Computed values

RaNi<sub>2</sub>P<sub>4</sub> in Immm, #71
functional: r²SCAN
volume: 18.0 A^3/atom

LiMnN in P4/nmm, #129
functional: r²SCAN
maximum local magnetic moment: 3.37 Bohr magnetons
spontaneous magnetization: 0.00 T
energy advantage of parallel spin alignment over the best alternative arrangement: -732.5 meV per magnetic atom